near-interfacial H_i defect in an a-ZrO2/a-Al2O3 stack (distance to interface 2 = 4.2 Å, in a-ZrO2, CN(O) = 1 at q = +1, CN(Zr) = 2 at q = -2) was studied in DFT-HSE06 (remark: one site in one model; a metastable level; the H stays a proton, with its electrons on the stack's own atoms; this method missed its lab check), where its transition level above valence band of amorphous ZrO2 (0/-1) equals 2.55 eV, its transition level below conduction band of amorphous ZrO2 (0/-1) equals 2.51 eV, its transition level above valence band of amorphous Al2O3 (0/-1) equals 2.17 eV and its transition level below conduction band of amorphous Al2O3 (0/-1) equals 3.27 eV.